Computed values

1. ZnBe2Te3 (22-1) (Cc, #9): DFT (r2SCAN) surface energy γ 0.5 J m-2
2. MgAs2Te2Se2 (Pnma, #62): strained cells' stresses (r2SCAN+rVV10) longitudinal elastic constant cl (input to AMSET) 41 GPa
3. Lu2Ir5InB2 (P4/mbm, #127), gap: HSE06: Meep, on PBEsol best focus (BF) difference between two pitches on the photomask 4.9 nm, dense L/S contrast of the mask 96.4 %
4. La4Ni3O10 (Cmce), (131) surface: DFT (r2SCAN) surface energy γ 1.3 J m-2
5. Ba2Hf2(O2)F10 (C2/m, #12): a learned potential, harmonic, on a structure that the potential relaxed and DFT didn't lowest zone-center optical phonon frequency (MLIP, imaginary shown as negative) 77 cm⁻¹, maximum phonon frequency at Γ from a machine-learned interatomic potential (no NAC) 898 cm⁻¹, lowest cell-doubling zone-boundary phonon frequency (MLIP, imaginary modes shown as negative) 39 cm⁻¹, largest imaginary phonon frequency from a machine-learning potential (given as negative, 0 if none) 0 cm⁻¹, maximum phonon frequency (machine-learning potential) 898 cm⁻¹, ⟨ωph⟩ (ML potential) 276 cm⁻¹
6. Cs3WPTe3 (Pnma): r2SCAN+rVV10 net spin moment 0.0 Bohr magnetons per atom
7. Ag2Ge2Sb2Se5S (Pc, #7): DFT (r2SCAN) mean atomic volume 25 Å3/atom
8. SrLaGa3O7 (Cmm2, #35): DFT (r2SCAN) shear modulus of elasticity 47 GPa, elastic modulus (E) 123 GPa
9. vanadium trioxide (C2/c, #15): r2SCAN+U theoretical Kane energy EP of the lowest direct interband transition 0.14 eV, theoretical absorption onset offset E_onset − Eg 0.10 eV, birefringence at 589 nm 0.505, refractive index at a wavelength of 589 nm 2.45
10. Ag6Sn7Ge3P12 (R3, #146): DFT (r2SCAN) shear modulus of elasticity 33 GPa, elastic modulus (E) 84 GPa
11. Rb2Al6Ge2Sb3As (Pm, #6): hybrid DFT (HSE06) theoretical band gap Eg 0.3 eV
12. Y4Ta20Bi4Sb7O4 (C2/m, #12): r2SCAN+rVV10 formation energy per atom -0.8 eV/atom